Simulation summary

HSE06, with r2SCAN's spin-orbit correction predicts that YInSe3 (space group R3m, No. 160) has a theoretical absorber band gap in the cell of 1.35 eV.